Simulation summary

additional H adatom on Ru(0001) already carrying 5.0 H atoms/nm², surface cell area 1.59 nm²
functional: rev-vdW-DF2
nearest-neighbour H_ads–Ru_surf distance: 1.88 Å